First-principles data

Crystal & Symmetry & Method & Result & expt. \\
\hline
C$_{16}$H$_{16}$N$_{2}$O$_{2}$Pd & #14 & r2SCAN+rVV10 & valence-band separation E$_{v1}$ − E$_{v2}$ 0.00 eV & - \\
BaLa$_{2}$Sc$_{2}$O$_{7}$ & #136 & DFT-r2SCAN & ratio of bulk to shear moduli (K/G) 1.97; longitudinal elastic wave velocity (v$_{l}$) 6.37 km s⁻¹; shear wave velocity 3.51 km s⁻¹; average sound velocity 3.91 km s⁻¹; T$_{Debye}$ 476 K; minimum lattice thermal conductivity κ$_{min}$ 1.2 W/m·K & - \\
Mg4Ir2AlSi & P-6m2 & DFT-r2SCAN & DOS(E$_{F}$) (with SOC) 0.37 per eV per atom; E$_{coh}$ (SOC) 4.06 eV per atom & - \\
Cu2GeSe3 & Cmc21 & DFT-r2SCAN & shear modulus μ 29.4 GPa; modulus of elasticity 77.0 GPa; negative ratio of transverse to axial strain 0.31; mass per unit volume 5.60 g/cm³; B 67.0 GPa; universal anisotropy index A^U 0.33 & Cu2GeSe3 (tetragonal ZnS-type): density 5.626 g/cm³ (X-ray) \\
TaNb$_{4}$V & #123 & DFT-r2SCAN & E$_{form}$ 0.02 eV per atom & - \\
Ba$_{2}$HOBr & #67 & r2SCAN+SOC & valence-band spin splitting Δ$_{v}$ 0.00 meV; spin-splitting parameter α of the valence band 0.00 eV Å; spin splitting Δ$_{CB}$ 0.00 meV; conduction-band spin-splitting coefficient α 0.00 eV Å & - \\
La$_{4}$CoCl$_{5}$ & #12 & r2SCAN+rVV10 & K$_{0}$ 32 GPa & - \\
In$_{5}$Sn$_{4}$Bi & #123 & DFT-r2SCAN & ħω_p (intraband, unscreened) 8.69 eV; smallest principal Drude plasma energy ħω_p 7.41 eV; energy of the lowest-lying plasmon 12.01 eV; −ε$_{1}$/ε$_{2}$ at 633 nm 1.1; solar absorptance of an opaque sample 14 %; luminous transmittance of a 10 nm thick film 11 % & - \\
TiPdZnAl & #216 & DFT-r2SCAN & E$_{form}$ -0.53 eV per atom & - \\
V2Co3Si & P63/mmc & DFT-r2SCAN & average Bader volume of V 10.3 Å³; average Bader volume of Co 12.3 Å³; average Bader volume of Si 12.0 Å³ & - \\
Th$_{2}$CoNi & #11 & DFT-r2SCAN & DOS(E$_{F}$) (with SOC) 0.65 per eV per atom & - \\
Eu$_{3}$Pt$_{7}$B$_{2}$ & #166 & DFT-r2SCAN & μ_0M_s 1.19 T; spin polarization at the Fermi level 64 % & - \\
La3Pt8Zn & R3m & DFT-r2SCAN & ⟨ε$_{2}$^inter⟩ (800–2500 nm) 35 & - \\
Ga$_{2}$SnBr$_{6}$ & #146 & r2SCAN+rVV10 & E$_{hull}$ 4 meV atom⁻¹; cohesive energy per atom 2.88 eV per atom; mass per unit volume 4.20 g/cm³; formation energy E$_{f}$ calculated with spin–orbit coupling (SOC) -0.826 eV per atom & - \\
La$_{3}$Y$_{2}$ScTe$_{6}$ & #12 & r2SCAN+rVV10 & interband contribution to ε$_{2}$ at 3 eV 2.3; interband contribution to ε$_{2}$ at 5 eV 9.8 & - \\
Tl$_{3}$Ca$_{2}$NpTe$_{6}$ & #12 & DFT-HSE06 & computed bandgap 0.00 eV & - \\